PBEsol predicts that TaNi2Si2 [I4/mmm] (at 10 GPa) has a lowest optical phonon at the zone centre (negative if imaginary) of 152.5 cm⁻¹.
HSE06 predicts that MgScCu4 [F-43m] has a Poisson's ratio (Hill average) of 0.266, a longitudinal speed of sound in a polycrystal of 5.275 km/s, a transverse speed of sound in a polycrystal of 2.978 km/s and an elastic Debye temperature of 401.4 K.
rVV10 gives InSbS3 [Cmc21] a formation energy of -0.49 eV per atom.
r2SCAN predicts that Hf4AlPC2 [P-6m2] (on the lattice of Hf4InPC2) has a density of states within about 0.2 eV of the Fermi level of 0.371 states/eV per atom.
PET-OMAD-S (machine-learned potential) predicts that IrCuZnSn [I-4m2] has a bulk modulus of 162 GPa.
PBEsol predicts that Li2NaInI4 [P2/m] (remark: without LO-TO splitting) has a highest zone-center phonon of 228 cm⁻¹.
MACE-MPA-0+D3(BJ) (machine-learned potential) predicts that CsNbS2 [P-6m2] has a shear modulus (Hill average) of 49.74 GPa, a Young's modulus (Hill average) of 125.8 GPa, an elastic constant C11 of 177.5 GPa, an elastic constant C12 of 69.60 GPa, an elastic constant C13 of 41.04 GPa and an elastic constant C33 of 150.5 GPa.
HSE06 gives Cs3TlF4 [R3m] (+1% biaxial strain in the (0001) plane) a strain normal to the (0001) plane of -1.034 %.
r2SCAN gives ordered BeS0.5Te0.5 [I-42d] a static dielectric constant of 8.1.
WC gives ZrRu2Sn [Fm-3m] a density of states within about 0.2 eV of the Fermi level of 0.123 states/eV per atom.
mTASK predicts that ordered Si0.5Ge0.5 [P-6m2] has a calculated smallest direct gap of 1.507 eV.
HSE06 gives Pt2NiAl [P4/mmm] a formation energy of -0.76 eV per atom.